Simulation summary

Formula; System; Functional; Remark; Result
amorphous InGaZnO4 of low density (4.75 g/cm³); "O atom (bonded to 2 Ga and 1 Zn; 2.74 Å from the defect) at an O vacancy holding one H (charge +1; as H on metal; the missing O was bonded to 2 In and 1 Ga; nearest metals Ga at 1.9 Å, In at 2.1 Å, In at 2.5 Å, Ga at 3.3 Å and In at 3.7 Å)"; r2SCAN; "such values missed their lab check; a learned potential made the glass"; "quadrupole coupling C_Q of ¹⁷O 5.48 MHz; field-gradient asymmetry η 0.56"
amorphous mixed oxide of indium, gallium and zinc in the atomic proportions 10:1:1; "O atom (bonded to 3 In and 1 Ga; 3.04 Å from the defect) at an O vacancy holding one H (charge +1; as H on metal; the missing O was bonded to 2 In and 1 Ga; nearest metals Ga at 2.0 Å, In at 2.4 Å, In at 2.7 Å, In at 3.1 Å and In at 3.3 Å)"; r2SCAN; "such values missed their lab check; a learned potential made the glass"; "quadrupole coupling C_Q of ¹⁷O 3.72 MHz; field-gradient asymmetry η 0.43"
amorphous In-Ga mixed oxide with a molar In-to-Ga ratio of 1:1; O atom (bonded to 2 In and 2 Ga at 1.89 to 2.30 Å), pristine, quenched model 2; LAK on r²SCAN geometries; "such values missed their lab check; a learned potential made the glass"; quadrupole coupling C_Q of ¹⁷O 1.57 MHz